First-principles data

hexagonal HgKSb (space group P6_3/mmc, no. 194) by HSE06, intrinsic part, bands filled at 300 K -> σ_SH (HSE06) 268 ħ/e S/cm, unconventional spin Hall conductivity (HSE06, spin polarisation along the spin flow) 372 ħ/e S/cm
cubic IrBaAs (space group P2_13, no. 198) by HSE06, intrinsic part, bands filled at 300 K -> σ_SH (HSE06) 203 ħ/e S/cm, unconventional spin Hall conductivity (HSE06, spin polarisation along the spin flow) 9 ħ/e S/cm